Calculated properties

Formula; Symmetry; System; Theory; Result
Pd1 Si1; Pm-3m; at 3 GPa; HSE12; "electronic DOS in a window of about ±0.2 eV centered on the Fermi energy 0.244 states/eV per atom; avg. Fermi velocity vF 12.04 10⁵ m/s"
NiRh2Ge3; P-3m1; -; PBEsol; electronic DOS in a window of about ±0.2 eV centered on the Fermi energy 0.528 states/eV per atom